{"formula": "Mg3Pd2AuGa3", "sg": "P-62m", "xc": "rev-vdW-DF2", "remark": "doubtful", "density of electronic states g(E) within roughly 0.4 eV on either side of the Fermi level [states/eV per atom]": 0.309}
{"formula": "AgZn7Ga4", "sg": "P-3m1", "case": "neutral Zn vacancy (site 1 of 4), 48-atom cell", "xc": "PBEsol", "density of electronic states g(E) within roughly 0.4 eV on either side of the Fermi level [states/eV per atom]": 0.320}
{"formula": "GePdTi", "sg": "P31m", "case": "Ru at the Ti position, 1-in-9 replacement", "xc": "HSE06", "density of electronic states g(E) within roughly 0.4 eV on either side of the Fermi level [states/eV per atom]": 0.438}
{"formula": "InScTe2", "sg": "R3m", "case": "Sb at the Te position (site 1 of 2), 1-in-14 replacement", "xc": "r²SCAN", "density of electronic states g(E) within roughly 0.4 eV on either side of the Fermi level [states/eV per atom]": 0.128}
{"formula": "cubic antiperovskite AlLa3N", "case": "Ga at the Al position, 1-in-8 replacement", "xc": "HISS", "density of electronic states g(E) within roughly 0.4 eV on either side of the Fermi level [states/eV per atom]": 0.394}
{"formula": "ordered LaNiGe0.5Si0.5", "sg": "P4mm", "case": "Zn at the Si position, 1-in-4 replacement", "xc": "rev-vdW-DF2", "density of electronic states g(E) within roughly 0.4 eV on either side of the Fermi level [states/eV per atom]": 0.815}
{"formula": "C4GaTi8", "sg": "I4/m", "case": "Zr at the Ti position (site 2 of 2), 4.17% Zr doping", "xc": "LDA", "density of electronic states g(E) within roughly 0.4 eV on either side of the Fermi level [states/eV per atom]": 0.630}
{"formula": "AgCa6Pd5", "sg": "Cmmm", "case": "neutral vacant Pd site (site 3 of 3), 36 atoms/cell", "xc": "HSE06", "density of electronic states g(E) within roughly 0.4 eV on either side of the Fermi level [states/eV per atom]": 0.299}
{"formula": "CdSiAs2", "sg": "P-4m2", "case": "neutral Cd-on-As antisite, 32-atom cell", "xc": "r2SCAN+SOC", "density of electronic states g(E) within roughly 0.4 eV on either side of the Fermi level [states/eV per atom]": 0.202}
{"formula": "BaCuZnAl", "sg": "R3m", "case": "neutral H interstitial, 32-atom cell", "xc": "HSE06", "density of electronic states g(E) within roughly 0.4 eV on either side of the Fermi level [states/eV per atom]": 0.392}
{"formula": "CuGeSr", "sg": "P63/mmc", "case": "neutral native Sr interstitial, 24 atoms/cell", "xc": "r²SCAN", "density of electronic states g(E) within roughly 0.4 eV on either side of the Fermi level [states/eV per atom]": 0.406}
{"formula": "Ca2Cu4ZnSi3", "sg": "P-4m2", "case": "neutral Cu-on-Si antisite (4-fold site), 30-atom cell", "xc": "N12", "density of electronic states g(E) within roughly 0.4 eV on either side of the Fermi level [states/eV per atom]": 0.420}